First-principles data

Task: estimate the MACE-MPA-0 (machine-learned potential) result for LaY2RhPd2Al3 (Amm2) (remark: without LO-TO splitting).
Answer: highest phonon wavenumber at q = 0 (without LO–TO splitting) 281 cm-1

Task: estimate the PBEsol result for Mn2Zr2CSn2 (I4/mmm) (remark: without LO-TO splitting).
Answer: highest phonon wavenumber at q = 0 (without LO–TO splitting) 540 cm-1

Task: estimate the PET-OMat-S (machine-learned potential) result for Cs2AuAs (Cmcm) (remark: without LO-TO splitting).
Answer: highest phonon wavenumber at q = 0 (without LO–TO splitting) 189 cm-1

Task: estimate the MACE-MPA-0 (machine-learned potential) result for ScMnAl (Imma) (remark: without LO-TO splitting).
Answer: highest phonon wavenumber at q = 0 (without LO–TO splitting) 337 cm-1

Q: What does PBEsol give for CoRhNi4Zn2C2 (I4/mmm) (remark: without LO-TO splitting)?
A: The highest phonon wavenumber at q = 0 (without LO–TO splitting) is 824 cm-1.

Task: estimate the PET-OMAD-S (machine-learned potential) result for In2AgP (Cmcm) (remark: doubtful: it relaxed to a cell whose proportions differ from the given one's by over 8%; without LO-TO splitting).
Answer: highest phonon wavenumber at q = 0 (without LO–TO splitting) 289 cm-1

Task: estimate the PBEsol result for Ta4Ir (I4/m) (remark: without LO-TO splitting).
Answer: highest phonon wavenumber at q = 0 (without LO–TO splitting) 201 cm-1

Task: estimate the MACE-MPA-0 (machine-learned potential) result for RuPt2AgIr4 (R-3m) (remark: without LO-TO splitting).
Answer: highest phonon wavenumber at q = 0 (without LO–TO splitting) 164 cm-1

Q: What does MACE-MPA-0 (machine-learned potential) give for VPt7Ge2 (I4/mmm) (remark: without LO-TO splitting)?
A: The highest phonon wavenumber at q = 0 (without LO–TO splitting) is 235 cm-1.

Q: What does rVV10 give for NbTeSe (P-3m1) (remark: without LO-TO splitting)?
A: The highest phonon wavenumber at q = 0 (without LO–TO splitting) is 277 cm-1.

Q: What does PET-OMat-S (machine-learned potential) give for Ti2FePt9 (P4/mmm) (remark: not the ground state; without LO-TO splitting)?
A: The highest phonon wavenumber at q = 0 (without LO–TO splitting) is 240 cm-1.

Q: What does PET-MAD-S 1.6 (machine-learned potential) give for Mg4CdS3Se2 (R3m) (remark: without LO-TO splitting)?
A: The highest phonon wavenumber at q = 0 (without LO–TO splitting) is 357 cm-1.

Task: estimate the PET-OMAD-S (machine-learned potential) result for In4Al2PSb5 (P3m1) (remark: without LO-TO splitting).
Answer: highest phonon wavenumber at q = 0 (without LO–TO splitting) 322 cm-1

Q: What does MACE-MPA-0 (machine-learned potential) give for Fe2CoPd3Ni2 (R3m) (remark: without LO-TO splitting)?
A: The highest phonon wavenumber at q = 0 (without LO–TO splitting) is 269 cm-1.

Task: estimate the MACE-MPA-0 (machine-learned potential) result for Mn2Fe5Zn (I4/mmm) (remark: without LO-TO splitting).
Answer: highest phonon wavenumber at q = 0 (without LO–TO splitting) 248 cm-1

Q: What does SevenNet-l3i5 (machine-learned potential) give for Fe3InCd2 (P4/mmm) (remark: without LO-TO splitting)?
A: The highest phonon wavenumber at q = 0 (without LO–TO splitting) is 255 cm-1.

Task: estimate the PET-MAD-S 1.6 (machine-learned potential) result for BeMg2Te2Se (Cm) (remark: without LO-TO splitting).
Answer: highest phonon wavenumber at q = 0 (without LO–TO splitting) 475 cm-1

Q: What does HSE06 give for Ni3AuInBi (P-6m2) (remark: without LO-TO splitting)?
A: The highest phonon wavenumber at q = 0 (without LO–TO splitting) is 185 cm-1.

Q: What does PBEsol give for MnFe3PdPt5 (Pmm2) (remark: not the ground state; without LO-TO splitting)?
A: The highest phonon wavenumber at q = 0 (without LO–TO splitting) is 240 cm-1.

Task: estimate the PET-OMat-S (machine-learned potential) result for CaSc2Te4 (I422) (remark: without LO-TO splitting).
Answer: highest phonon wavenumber at q = 0 (without LO–TO splitting) 255 cm-1

Task: estimate the MACE-MPA-0 (machine-learned potential) result for Cd2AsN3 (Cmc21) (remark: without LO-TO splitting).
Answer: highest phonon wavenumber at q = 0 (without LO–TO splitting) 682 cm-1

Task: estimate the PET-OMat-S (machine-learned potential) result for CdZn5 (P-62m) (remark: without LO-TO splitting).
Answer: highest phonon wavenumber at q = 0 (without LO–TO splitting) 189 cm-1

Q: What does PBEsol give for CaLaY2Te4 (P2/m) (remark: without LO-TO splitting)?
A: The highest phonon wavenumber at q = 0 (without LO–TO splitting) is 179 cm-1.

Task: estimate the MACE-MPA-0 (machine-learned potential) result for Nb3WMo4 (P4/mmm) (remark: without LO-TO splitting).
Answer: highest phonon wavenumber at q = 0 (without LO–TO splitting) 257 cm-1